{"compound": "Zn2AgAu2Ca", "space_group": "P-3m1", "system": "Hg at the Zn position, 1 in 12", "method": "DFT (r2SCAN)", "electronic density of states near the Fermi level (within about 0.4 eV) [states/eV per atom]": 0.346}
{"compound": "AlGa3As2Sb2", "space_group": "Pm", "system": "Zn at the Ga position (site 3 of 3), 1 in 12", "method": "DFT (r2SCAN)", "lattice constant a [angstrom]": 7.196, "unit-cell edge length b [angstrom]": 4.157, "cell length c [angstrom]": 7.280, "average distance from the impurity site to the 4 nearest atoms [angstrom]": 2.534, "lattice volume change on a per-atom basis [%]": -0.435}
{"compound": "RuLaGe (1 0 0)", "space_group": "P4/nmm", "system": "4.3 Å film", "method": "DFT (LDA)", "remark": "doubtful: it includes the strain energy of another functional's geometry", "surface energy σ [J m⁻²]": 1.35}
{"compound": "Cu4Nb4TaSi4", "space_group": "I4/m", "system": "neutral vacant Cu site, 26-atom cell", "method": "r²SCAN+D3(BJ)-ATM", "electronic density of states near the Fermi level (within about 0.4 eV) [states/eV per atom]": 0.336}